LAK on r2SCAN geometries predicts that a Zn atom (neighbours O at 1.90, 1.93, 2.06 and 2.33 Å; H at 1.99 Å; nearest metal Zn at 2.89 Å; 1.99 Å from the defect) at interstitial H (charge 0; as H on metal; nearest metals Zn at 1.7 Å, Zn at 2.0 Å, Zn at 2.5 Å, In at 2.6 Å and Zn at 3.0 Å) in a-In–Ga–Zn–O with cation ratio In:Ga:Zn = 5:1:6 (remark: a learned potential made the glass; the structure isn't a minimum in HSE06; the isotropic part lacks core polarization; this form is never the stable one in HSE06) has an isotropic ⁶⁷Zn hyperfine coupling of -21.8 MHz, a principal ⁶⁷Zn hyperfine value (smallest in size) of -16.2 MHz, a principal ⁶⁷Zn hyperfine value (middle in size) of -20.5 MHz and a principal ⁶⁷Zn hyperfine value (largest in size) of -28.6 MHz.
LC-ωPBE-D3(BJ)/SMD//B3LYP-D4 gives Si-Si bond cleavage in Si(SiH3)2(OH)-SiH3 (a cluster model of silicon) by HF2⁻ in aqueous solution (2 further explicit waters, etchant at 1 mol/L, associative path) (remark: this method missed its lab check) a Gibbs energy barrier at 25 °C (largest rise from the reactants or any minimum reached first) of 95.7 kJ/mol and a log10 of the Eyring rate per bond in s⁻¹ (25 °C, 1 mol/L of etchant) of -4.0.
DFT-r2SCAN gives an O atom (bonded to 4 In; 3.71 Å from the defect) at interstitial H (charge -1; as a hydroxyl; nearest metals In at 2.6 Å, In at 2.7 Å, In at 3.0 Å, In at 3.2 Å and In at 3.2 Å) in In2O3 (amorphous) (remark: such values missed their lab check; a learned potential made the glass; it may ionize in a larger cell; metals trap two of the electrons, and in HSE06 such forms are almost never as stable as charge +1; includes a lasting rearrangement of the glass) a quadrupole coupling C_Q of ¹⁷O of 3.60 MHz and a field-gradient asymmetry η of 0.19.
r2SCAN+rVV10 gives ZrO2 in the tetragonal P42/nmc structure with Ca replacing 3.12% of the cations, charge-balanced by vacancies on 1.56% of the O sites (clamped to the polar phase's (001) plane at -2% biaxial strain, in its own lowest orientation, one quasi-random Zr31CaO63 cell) (remark: this method missed its lab check) a mean static permittivity (at fixed strain) of 37.1, a static permittivity normal to the film (at fixed strain, with its fourfold axis in the film's plane) of 49.5, a lowest principal static permittivity (at fixed strain) of 19.6, a middle principal static permittivity (at fixed strain) of 41.8 and a highest principal static permittivity (at fixed strain) of 50.0.
DFT (LDA) gives rutile-type TiO2 with 1 Zr substituted for Ti per 8 formula units ((101) film clamped to the lattice of MoO2, space group P1, the ideal rutile cell's axes, single domain at 0 K and fixed strain) (remark: the same calculation in r2SCAN+rVV10 missed its lab check; for one orientation of the dopants; the cell is polar, so this may be a frozen ferroelectric's response; r2SCAN+rVV10 missed a lab check of how strain shifts anatase's soft mode; undoped rutile TiO2 comes out much too soft) a polarization induced by 1 MV/cm (normal to the film, in the softer sense) of 12.80 μC/cm² and an energy density stored at 1 MV/cm (normal to the film, in the softer sense) of 6.35 J/cm³.
rev-vdW-DF2//r2SCAN+rVV10 predicts that the removal of one surface atom as Mo(g) on F-adsorbed Mo(110) (θ = 7.2 F/nm², initially adsorbate-free surface) (0.84 nm² cell) (remark: not checked against measurements; an upper bound) has a removal energy (at the easiest site found, with any ligands taken from the surface) of 7.24 eV.
DFT-r2SCAN gives a Zn atom (bonded to 4 O; 3.71 Å from the defect) at an O vacancy (charge 0; the missing O was bonded to 4 Zn; nearest metals Zn at 1.4 Å, Zn at 1.7 Å, Zn at 2.1 Å, Zn at 2.5 Å and Zn at 3.6 Å) in In-Zn-O in the amorphous phase (In:Zn at. ratio 1:5) (remark: not checked against measurements; a learned potential made the glass; with the core hole its sign may differ) an initial-state Zn 1s binding-energy shift (relative to its element's mean in the defect-free film) of 0.29 eV and an initial-state Zn 1s binding-energy shift (relative to the same atom without the defect) of 0.22 eV.
PBEsol ΔSCF on HSE06 geometries predicts that an O atom (bonded to 3 Si at 1.77 to 1.81 Å; 4.0 Å from the defect's centre; 4.0 Å into the amorphous SiO2 from the interface) at an O vacancy (charge +2; 3.5 Å into the amorphous SiO2 from the interface) in a stack of m-HfO2(001) on a-SiO2 (remark: atoms' shifts narrowly missed their lab check; one small model of the interface; includes a wider rearrangement of the stack; atoms move off their sites) has a final-state (screening) part of the O 1s shift (relative to the same atom without the defect) of -0.28 eV.
B3LYP-D4/C-PCM predicts that the aqueous cleavage of the Si-O bond of Si(CH3)3-OSiH3 (a cluster model of a low-k organosilicate) by water (helped by HF) (3 further explicit waters, etchant at 1 mol/L, direct path with no adduct) (remark: this method missed its lab check) has a Gibbs energy rise at 25 °C (between the two points that set ωB97M-V's barrier) of 114.8 kJ/mol.
r2SCAN ΔSCF gives an O atom (neighbours Ga at 1.83 Å (which has 4 O), Ga at 1.92 Å (5 O), Ga at 1.93 Å (4 O)) in Ga2O3 (amorphous) (defect-free, quenched sample 2) (remark: not checked against measurements; a learned potential made the glass) a core-level O 1s binding-energy shift (relative to its element's mean in the defect-free film) of 0.23 eV.
r2SCAN+rVV10 predicts that HfO2:Ca (Pca2₁, 3.12% cation-site substitution, 1.56% of O sites vacant for charge balance) ((111) film at -3% biaxial strain, one quasi-random Hf31CaO63 cell, uniform polarization reversal with the polar and spacer layers swapping roles) has a mean travel of the anions relative to the cations of 0.568 Å and an effective charge of an anion over its travel of -1.96 e.
r2SCAN + Landauer transport gives P substituting for Co at the Σ11 (113)[1-10] symmetric tilt grain boundary in fluorite CoSi2 (2.13 solute atoms per nm²) (remark: this method missed its lab check on pure metals' clean boundaries; may not be converged) a specific resistance added to the clean boundary's of 0.1 fΩ m², a specific resistance of 2.08 fΩ m², a mean electron reflection probability of 62.5 % and a Landauer conductance per area of 0.3002 ×10¹⁵ S/m².
HSE06 on r2SCAN geometries predicts that an O atom (bonded to 1 In, 1 Ga and 1 Zn at 1.83 to 2.13 Å) (the higher in coupling of 2 such) in a-In–Ga–Zn–O with cation ratio In:Ga:Zn = 2:2:1 (defect-free, quenched sample 1) (remark: such values missed their lab check; a learned potential made the glass) has a quadrupole coupling C_Q of ¹⁷O of 5.56 MHz.
PBEsol on r2SCAN+rVV10 geometries predicts that an isolated MgO(110) slab of 10 cation planes built from the B1 (Fm-3m) phase (2×2 cell, with 2 NH3 taken up on each face per 50 Å² cell) (remark: not checked against measurements) has a surface energy (mean of both faces, relative to the crystal and free NH3 at 0 K) of 1.23 J/m2, an energy relative to the bulk rock salt (Fm-3m) phase and free NH3 at 0 K of 190.4 meV per cation and an energy change from the bare film (per NH3 taken up, negative if favorable) of -1.755 eV.
scalar-relativistic r2SCAN predicts that the Cl–Hf pair (neutral atoms, isolated) (lowest electronic state found, head-on collision, by centre-of-mass energy) (remark: not checked against measurements) has a distance of closest approach (at 300 eV) of 0.818 Å, a distance of closest approach (at 1000 eV) of 0.583 Å and a distance of closest approach (at 3000 eV) of 0.4138 Å.
B2GP-PLYP-D3(BJ)//ωB97X-D3(BJ) predicts that gaseous SiCpMe2 (name: (cyclopentadienyl)dimethylsilicon) (remark: not checked against measurements) has a vertical ionization energy of 7.04 eV, an adiabatic ionization energy of 5.46 eV, a vertical electron affinity of 0.53 eV, an adiabatic electron affinity of 1.21 eV and an anion vertical detachment energy of 1.84 eV.
DFT-PBEsol gives W segregant at the N-terminated Rh(111)/TiN(111) coincidence interface (one solute atom per 1.00 nm², matched at 16:13 surface cells, rotated by 13.9°, TiN strained by -0.4% and -0.4%) (remark: the same calculation in r2SCAN missed its lab check; an idealized interface, with no sites tried inside the TiN) a Rice-Wang change in the work of separation per solute atom (negative if embrittling) (solute on the TiN fracture surface) of 0.43 eV.
RPBE//r2SCAN+rVV10 predicts that the etch step *AlCl + *Cl → AlCl2(g) (the Al is an adatom, and takes Cl from the terrace) on RuAl(110), terrace coverage 4.0 Cl/nm² (1.00 nm² cell) (remark: not checked against measurements; its electronic state is in doubt; r2SCAN+rVV10's magnetism here may be an artefact) has an activation barrier of 0.22 eV and a reverse barrier (from the adsorbed products) of 0.18 eV.
DFT-PBEsol gives yttrium- and titanium-doped Pca2_1 Hf0.5Zr0.5O2 with the two dopants on 6.25% and 3.12% of the cation sites respectively and 1.56% of the O sites vacant for charge compensation (stress-free, one quasi-random Zr15Hf14Y2TiO63 cell, uniform polarization reversal through the tetragonal structure) (remark: the same calculation in r2SCAN+rVV10 missed its lab check; real films switch at far lower fields) an intrinsic coercive field from the path's steepest slope (forward) of 9.5 MV/cm and an intrinsic coercive field from the path's steepest slope (backward) of 10.0 MV/cm.
rev-vdW-DF2//r2SCAN+rVV10 gives the reaction S-H* + SiMe3(NMe2) → S-SiMe3* + HNMe2 (first ligand exchange) on Ge(100)-(2×1), with one SH and one H on each dimer, and every SH on the same side of the row (1.28 nm² cell) (remark: r2SCAN+rVV10 missed its lab check on barriers; a barrierless path may exist; a lower path may exist; the saddle covers only part of the step) an activation barrier (from an intermediate) of 0.72 eV, a transition-state energy (relative to the separated reactants) of 0.05 eV, a reverse barrier (from the adsorbed products) of 0.83 eV and an overall barrier (largest rise from any state to a later one, desorption included) of 0.72 eV.
HSE06 on r2SCAN+rVV10 geometries predicts that wurtzite AlN containing 16.7 at.% indium relative to total cations ((0001) film at -3% biaxial strain, one quasi-random Al40In8N48 cell, uniform polarization reversal through the layered hexagonal structure) has a calculated band gap (at the transition state) of 3.13 eV.
CCSD(T)//ωB97X-D3(BJ) predicts that gas-phase silyl group transfer between TiI4 and SiH2Cl2 producing Ti(SiHCl2)I3 and HI (remark: not checked against measurements) has a reaction enthalpy at 298 K of 157.8 kJ/mol.
r2SCAN-D4//ωB97X-D3(BJ) predicts that the gas-phase dissociative electron attachment e⁻ + SiF2(NMe2) → SiF(NMe2) + F⁻ (remark: not checked against measurements) has a thermochemical threshold energy at 0 K of 1.43 eV.
r2SCAN+rVV10 predicts that the reaction C6H6N* + H2O → aniline + OH* at a full inhibitor layer of aniline (bound by aniline + OH* → C6H6N* + H2O; 2.7 per nm²) on a-TiO2 (4.1 OH/nm²) (1.46 nm² cell) (remark: one patch of a glass that a learned potential made) has a length of the new O-Ti bond in the product of 1.82 Å.